Calculated properties

When Nb₂VC₂ (C2/c) is calculated with r2SCAN meta-GGA, the formation energy per atom is -0.59 eV per atom.
When NaReO4 (I41/a) is measured, the formation enthalpy is -1042 kJ/mol (298.15 K). When NaReO4 (I41/a) is calculated with r2SCAN meta-GGA, the formation energy per atom is -1.98 eV per atom.
We ran r2SCAN meta-GGA on SrCo₇Pd₂₄ (Pm3̄m) and found that its atomic volume is 14.8 Å3/atom.
When Sr₃Ag₃In₈ (Immm) is calculated with r2SCAN meta-GGA, the bulk modulus B_0 is 49 GPa.
We ran r2SCANh on Sc₇InAl₂₄N₃₂ (Cmm2) and found that its formation energy per atom is -1.53 eV per atom.
When NdThPd₆ (P4/mmm) is calculated with r2SCAN meta-GGA, the shear elastic modulus is 60 GPa and the Young's modulus is 157 GPa.
When the (111) CsW₂O₆ surface (Fd3̄m) is calculated with r2SCAN meta-GGA, the surface energy is 0.71 J/m2.
We ran r2SCAN+rVV10 on Sc₅Ga₂Sb (I4/mcm) and found that its formation energy per atom is -0.74 eV per atom.
When Ba₂PtSb₂ (C2/m) is calculated with GGA-PBEsol, the density ρ is 7.28 g/cm³, the energy relative to competing phases is 25 meV atom⁻¹ and the electronic DOS g(E_F) is 0.43 per eV per atom.
When Hf₂TiN₃ (P3̄m1) is calculated with r2SCAN meta-GGA, the density ρ is 11.31 g/cm³, the energy relative to competing phases is 43 meV atom⁻¹, the cohesive energy is 7.22 eV per atom and the electronic DOS g(E_F) is 0.33 per eV per atom.
When the (001) surface of Ga2(SO4)(TeO3)(OH)2 (P21/m) is calculated with band alignment in G0W0 (on r2SCAN's bands), the ionization energy (G0W0) is 10.86 eV and the G0W0 electron affinity of the most stable surface is 3.68 eV.
We ran r2SCAN meta-GGA on CePd3In2 (Pnma) and found that its formation energy per atom is -0.77 eV per atom.